DFT results

Crystal; Space group; Case; Method; Remark; Magnetization M [μB/atom]
FeGe2Mn; Cmmm, No. 65; -; DFT (PBEsol); -; 0.16
Al4Cr3Fe; P4/mmm, No. 123; -; LDA (VWN); not the ground state; 1.00
NaO2Sm; R-3m, No. 166; -; DFT (PBEsol); -; 1.25
IrMnRhV; Pmmm, No. 47; +4.5% biaxial strain in the (001) plane; DFT (PBEsol); doubtful; 0.39
MnPt9Ta2; P4/mmm, No. 123; on the lattice of Zr2MnPt9; AM05; -; 0.41
KNp2S6; Immm; -; r2SCAN meta-GGA; -; 0.78
Fe2Cu3Ge; P63/mmc; -; rev-vdW-DF2; -; 0.82
VPt3Se6Te2; P3m1; +1% uniaxial strain along [11-20]; rev-vdW-DF2; -; 0.13
Co8Mn4Pb3Si; R-3m, No. 166; -; DFT (PBEsol); -; 1.26
MgMnSe2; P4/mmm, No. 123; at 2.5 GPa; DFT-LDA; not the ground state; 1.05
Sc3CoAg2; P4/mmm; -; PBEsol+SOC; -; 0.07
As2CrCsS7; C2, No. 5; -; HSE06 hybrid DFT; not the ground state; 0.27